Calculated properties

Compound, System, Theory, Remark, Result
amorphous SiO2 with 4.1 OH per nm², "reaction O-H* + TiI4 → O-TiI3* + HI at a full inhibitor layer of (dimethylamino)trimethylsilane (bound by SiMe3(NMe2) + H* → SiC3H9* + C2H7N; 2.8 per nm²), less one molecule per cell,, 1.45 nm² cell", optB88-vdW//r2SCAN+rVV10, not checked against measurements; one patch of a glass that a learned potential made; the slab has a lower form, "TS energy relative to separated reactants 0.16 eV; activation barrier from the adsorbed state 0.93 eV; ΔETS, inhibited minus uninhibited surface, each at its best site 0.67 eV; reaction energy with the products still adsorbed, referenced to the separated reactants -0.19 eV; reaction energy from the separated reactants to the separated products 0.01 eV"
"CoSi2(111) terminating in a Si-Co-Si sandwich layer, without adsorbates", "HfCl4 adsorbed on a full inhibitor layer of aniline (bound by aniline → C6H6N* + H*; 3.6 per nm²), less one molecule per cell,, A = 1.10 nm², P = 10 Pa", transition-state theory on rev-vdW-DF2//r2SCAN+rVV10, not checked against measurements; with estimated vibrations, "log10(θ) at adsorption-desorption equilibrium for the intact molecule, 250 °C, reactions ignored -4.0"
Mo(110) (clean surface), "reaction MoO2Cl2 → MoOCl2* + O* at a full inhibitor layer of CF3C2H4SH (bound by CF3C2H4SH → C3H4SF3* + ½ H2; 5.9 per nm²), less one molecule per cell,, simulation cell cross-section 1.54 nm²", r2SCAN+rVV10, "not checked against measurements; the inhibitors move aside, over an unknown barrier; the reference layer relaxed to a lower form; the top may be a constrained point on the way into the layer", "TS energy relative to separated reactants 0.36 eV; ΔETS, inhibited minus uninhibited surface, each at its best site 5.52 eV"
bare W(110), "reaction SiMe2(tBu)(NMe2) → SiMe2(tBu)* + NMe2* (SiMe2(tBu)(NMe2) = (tert-butyl)(dimethylamino)dimethylsilane), 1.13 nm² cell, gas at 10 Pa", transition-state theory on optB88-vdW//r2SCAN+rVV10, r2SCAN+rVV10 missed its lab check on sticking probabilities; crowded by its periodic images; with estimated vibrations, "log10(net TOF / s⁻¹) at 150 °C, without competing reactions -4.1; log10(net TOF / s⁻¹) at 250 °C, without competing reactions -4.0; log10(net TOF / s⁻¹) at 350 °C, without competing reactions -3.9; log10(net TOF / s⁻¹) at 450 °C, without competing reactions -3.9"
1 ML H(fcc)/Co(0001), "tricarbonyl(trimethylenemethane)ruthenium adsorbed, simulation cell cross-section 0.84 nm²", transition-state theory on optB88-vdW//r2SCAN+rVV10, not checked against measurements; another reaction may be faster, Arrhenius Ea for molecular desorption at 250 °C 0.47 eV; log10 of the rate constant for non-dissociative desorption in s⁻¹ at 150 °C 11.1; log10 of the rate constant for non-dissociative desorption in s⁻¹ at 250 °C 12.2; log10 of the rate constant for non-dissociative desorption in s⁻¹ at 350 °C 12.9
bare C54-TiSi2(001), "reaction Ru(PhEt)(Et-chd) → Ru(PhEt)* + Et-chd* (with further changes of bonds; Ru(PhEt)(Et-chd) = (1-ethyl-1,4-cyclohexadiene)(ethylbenzene)ruthenium), 1.57 nm² cell", optB88-vdW//r2SCAN+rVV10, r2SCAN+rVV10 missed its lab check on barriers; a higher saddle may lie on the way; crowded by its periodic images; other bonds change too; the adsorbed molecule has a nearly broken bond; the saddle may be that of another motion; the slab has a lower form, activation barrier from the adsorbed state 0.51 eV
"amorphous MoO3 with 4.1 OH per nm² (a model of molybdenum's native oxide), carrying the product of Mo(MeCp)(CO)2(NO) → Mo(MeCp)(CO)(NO)* + CO", "reaction Mo(MeCp)(CO)(NO)* + H2 → MoH(MeCp)(CO)(NO)* + H* (with that H on an atom that held the fragment, with further changes of bonds), simulation cell cross-section 1.46 nm²", rev-vdW-DF2//r2SCAN+rVV10, not checked against measurements; a spin crossing wasn't calculated; one patch of a glass that a learned potential made; the precursor's own reaction is doubtful, activation barrier from the adsorbed state 1.02 eV; TS energy relative to separated reactants 0.94 eV
clean (110)-oriented NiAl surface, "MoCl5 adsorbed on a full inhibitor layer of butanethiol (bound by BuSH → C4H9S* + ½ H2; 6.5 per nm²), A = 0.92 nm², P = 10 Pa", transition-state theory on r2SCAN+rVV10, "not checked against measurements; the adsorbed precursor is ionized, so this holds only at about one per cell; with estimated vibrations", "log10(θ) at adsorption-desorption equilibrium for the intact molecule, 400 °C, reactions ignored -4.4"
bare Pt(111) versus amorphous SiO2 with 4.1 OH per nm², "initial uptake of bis(acetylacetonato)dicarbonylruthenium with no inhibitor, precursor at 10 Pa", transition-state theory on rev-vdW-DF2//r2SCAN+rVV10 (no better than guessing on published processes), "this method missed its lab check on sticking probabilities; first steps on ideal surfaces, not a film's selectivity; one patch of a glass that a learned potential made; the slab has a lower form; this approach missed its lab check on selectivity; uptake on Pt(111) may be too high; uptake on SiO2 is rough", log10 of the uptake rate ratio of Pt(111) to SiO2 at 250 °C 11.5; log10 of the uptake rate ratio of Pt(111) to SiO2 at 350 °C 10.0
"Mo(110), with half a layer of O in threefold hollows (2×1) versus amorphous Si3N4 with 4.3 NH2 and 4.3 NH per nm²", "initial uptake of MoF6 with no inhibitor, precursor supplied at 10 Pa", transition-state theory on rev-vdW-DF2//r2SCAN+rVV10 (no better than guessing on published processes), "this method missed its lab check on sticking probabilities; first steps on ideal surfaces, not a film's selectivity; one patch of a glass that a learned potential made; the limits are for a further step that takes 1 s or no time; the slab has a lower form; this approach missed its lab check on selectivity; uptake on O-covered Mo may be too high", lower bound on log10 of the O/Mo-to-Si3N4 uptake rate ratio (400 °C) 0.2; lower bound on log10 of the O/Mo-to-Si3N4 uptake rate ratio (550 °C) -1.7; upper limit of log10 of the uptake rate on O-covered Mo over that on Si3N4 at 400 °C 2.9; upper limit of log10 of the uptake rate on O-covered Mo over that on Si3N4 at 550 °C 3.3
"amorphous WO3 with 4.1 OH per nm² (a model of tungsten's native oxide), carrying the product of Mo(C6H6)2 → Mo(C6H6)* + C6H6", "reaction Mo(C6H6)* + H2 → MoH(C6H6·H)*, simulation cell cross-section 1.46 nm²", rev-vdW-DF2//r2SCAN+rVV10, not checked against measurements; one patch of a glass that a learned potential made; the path runs on past a lower product; the precursor's own reaction is doubtful; the reference surface relaxed to a lower form; the surface rearranged as it relaxed, "reaction energy with the products still adsorbed, referenced to the separated reactants 0.86 eV"
Rh(111) (clean surface), "MoO2Cl2 adsorbed, simulation cell cross-section 0.99 nm²", rev-vdW-DF2//r2SCAN+rVV10, this method missed its lab check on desorption; its electronic state is in doubt; r2SCAN+rVV10's magnetism here may be an artefact, molecular adsorption energy (negative if bound) -1.80 eV
bare WC(0001) with an outermost W layer, "MoO2Cl2 adsorbed on a full inhibitor layer of aniline (bound by aniline → C6H6N* + ½ H2; 3.4 per nm²), simulation cell cross-section 0.88 nm²", optB88-vdW//r2SCAN+rVV10, not checked against measurements; the layer has a lower form, molecular adsorption energy (negative if bound) -1.31 eV
amorphous HfO2 with 6.7×10¹⁴ OH/cm², "reaction O-H* + HfCl4 → O-HfCl3* + HCl at a full inhibitor layer of benzoic acid (bound by PhCOOH + OH* → C7H5O2* + H2O; 5.0 per nm²), less one molecule per cell,, simulation cell cross-section 1.19 nm²", ωB97M-V//r2SCAN+rVV10, "not checked against measurements; a surface atom is drawn up, over an unknown barrier; one patch of a glass that a learned potential made; the inhibitors move aside, over an unknown barrier", reaction energy from the separated reactants to the separated products 0.12 eV
bare Cu(111), "reaction Ru(tmm)(CO)3 → Ru(tmm)(CO)2* + CO* (Ru(tmm)(CO)3 = tricarbonyl(trimethylenemethane)ruthenium) at a full inhibitor layer of 1-octanethiol (bound by OctSH → C8H17S* + ½ H2; 6.1 per nm²), 1.48 nm² cell, gas at 10 Pa", transition-state theory on optB88-vdW//r2SCAN+rVV10, "not checked against measurements; a surface atom is drawn up, over an unknown barrier; an inhibitor lifts off the surface, over an unknown barrier; from a constrained structure, not a true saddle; includes a rearrangement of the surface; the final products' energy is unknown; the inhibitors move aside, over an unknown barrier; with estimated vibrations", "log10(net TOF / s⁻¹) at 150 °C, without competing reactions -54.9; log10(net TOF / s⁻¹) at 250 °C, without competing reactions -44.6; log10(net TOF / s⁻¹) at 350 °C, without competing reactions -37.6"
"Co native oxide surface model: wurtzite CoO(0001), 5.7 OH/nm², all bridging", "reaction C4H9S* + H2O → BuSH + OH* at a full inhibitor layer of butanethiol (bound by BuSH + OH* → C4H9S* + H2O; 5.7 per nm²), A = 1.40 nm², P = 10 Pa", transition-state theory on HSE06-D3(BJ)//r2SCAN+rVV10, "r2SCAN+rVV10 missed its lab check on layers' densities and losses; includes a rearrangement of the surface; may be too slow, as its settled product isn't used", "Arrhenius activation energy for reaction from the adsorbed state (250 °C) 0.28 eV; lg(k/s⁻¹) for the reaction starting from the adsorbed state, 250 °C 10.2"
hydroxylated (0001) surface of hexagonal La2O3 with 10.0 OH groups per nm², "reaction O-H* + Hf(NMe2)4 → O-Hf(NMe2)3* + HNMe2 (Hf(NMe2)4 = tetrakis(dimethylamido)hafnium), simulation cell cross-section 1.20 nm²", r2SCAN+rVV10, "other bonds change too; the slab has a lower form; the surface has many forms, and lower ones may exist", dTS(H–N) of the bond formed in the reaction 1.38 Å; dTS(Hf–O) of the bond formed in the reaction 2.18 Å; dTS(O–H) of the bond cleaved in the reaction 1.14 Å; dTS(Hf–N) of the bond cleaved in the reaction 2.35 Å; TS imaginary frequency (lower bound) 655 cm-1; zero-point vibrational energy (ZPVE) correction to the transition-state energy vs separated reactants 0.08 eV
disordered RuO2 adlayer on Ru(0001) with surface OH coverage of 3.8 per nm² (model of native RuOx on Ru), "reaction Ru(tmm)(CO)3 → Ru(tmm)(CO)2* + CO (Ru(tmm)(CO)3 = tricarbonyl(trimethylenemethane)ruthenium) at a full inhibitor layer of pyridine (bound by pyridine → pyridine*; 1.9 per nm²), less one molecule per cell,, A = 1.57 nm², P = 10 Pa", transition-state theory on rev-vdW-DF2//r2SCAN+rVV10, "not checked against measurements; from a constrained structure, not a true saddle; its electronic state is in doubt; one patch of a glass that a learned potential made; the products lie above the transition state; with estimated vibrations", log10 of the reactive uptake coefficient at 250 °C -8.2
"Ge(100)-(2×1), with one H on each dimer atom", "reaction Ge-H* + SiCl4 → Ge-SiCl3* + HCl, 1.28 nm² cell, gas at 10 Pa", transition-state theory on ωB97M-V//r2SCAN+rVV10, r2SCAN+rVV10 missed its lab check on sticking probabilities; with estimated vibrations, "lg(k/s⁻¹) for the reaction starting from the adsorbed state, 250 °C -7.2"
"amorphous Ta2O5 with 4.7 OH per nm², carrying the product of Ru(PhEt)(Et-chd) → RuC8H12* + C8H10* (and then C8H10 leaves to the gas)", "reaction Ru(Et-chd)* + H2 → RuH(Et-chd·H)*, A = 1.27 nm², P = 10 Pa", transition-state theory on HSE06-D3(BJ)//r2SCAN+rVV10, "not checked against measurements; a barrierless path may exist; a lower path may exist; includes a rearrangement of the surface; one patch of a glass that a learned potential made; the path runs on past a lower product; the precursor's own reaction is doubtful; the product can fall back, so it assumes a further step that takes 1 s; the slab has a lower form; with estimated vibrations", "log10(net TOF / s⁻¹) at 150 °C, without competing reactions -17.1; log10(net TOF / s⁻¹) at 250 °C, without competing reactions -16.0; log10(net TOF / s⁻¹) at 350 °C, without competing reactions -15.3; log10(net TOF / s⁻¹) at 450 °C, without competing reactions -14.7"
amorphous Si3N4 surface with 4.3 NH2 nm⁻² and 4.3 NH nm⁻², "reaction N-H* + Cu(dmap)2 → N-Cu(dmap)* + Hdmap (Cu(dmap)2 = bis(1-dimethylamino-2-propoxo)copper), simulation cell cross-section 2.33 nm²", r2SCAN+rVV10, one patch of a glass that a learned potential made; the slab has a lower form, "Bader atomic charge of the H atom taking part in the reaction, at the transition state 0.58 e; Bader atomic charge of the Cu atom taking part in the reaction, at the transition state 1.07 e; Bader atomic charge of the O atom taking part in the reaction, at the transition state -1.18 e"
bare TiN(100), "reaction Ru(tmm)(CO)3 → Ru(tmm)(CO)2* + CO* (Ru(tmm)(CO)3 = tricarbonyl(trimethylenemethane)ruthenium) at a full inhibitor layer of iodoethane (bound by EtI → C2H5* + I*; 1.7 per nm²), less one molecule per cell,, 1.78 nm² cell", r2SCAN+rVV10, not checked against measurements, "reaction energy with the products still adsorbed, referenced to the separated reactants -1.64 eV"
amorphous Al2O3 with 7.2×10¹⁴ OH/cm², "H2O adsorbed on a full inhibitor layer of acetylacetone (enol) (bound by Hacac + OH* → C5H7O2* + H2O; 3.6 per nm²), simulation cell cross-section 1.11 nm²", transition-state theory on rev-vdW-DF2//r2SCAN+rVV10, r2SCAN+rVV10 missed its lab check on layers' densities and losses; one patch of a glass that a learned potential made; the slab has a lower form, Arrhenius Ea for molecular desorption at 250 °C 0.70 eV; log10 of the rate constant for non-dissociative desorption in s⁻¹ at 150 °C 7.9; log10 of the rate constant for non-dissociative desorption in s⁻¹ at 250 °C 9.5; log10 of the rate constant for non-dissociative desorption in s⁻¹ at 350 °C 10.5; log10 of the rate constant for non-dissociative desorption in s⁻¹ at 450 °C 11.3
"Si(100)-(2×1), with one NH2 and one H on each dimer, and every NH2 on the same side of the row", "reaction Mo(CO)6 → MoC6O6(NH2)* (in which the surface's Si-N bond parts, with what it took from the surface in brackets), 1.18 nm² cell, gas at 10 Pa", transition-state theory on rev-vdW-DF2//r2SCAN+rVV10, "this method missed its lab check on sticking probabilities; the product can fall back, so it assumes a further step that takes 1 s; with estimated vibrations", "log10(net TOF / s⁻¹) at 150 °C, without competing reactions -14.0; log10(net TOF / s⁻¹) at 250 °C, without competing reactions -14.3; log10(net TOF / s⁻¹) at 350 °C, without competing reactions -14.5; log10(net TOF / s⁻¹) at 450 °C, without competing reactions -14.7"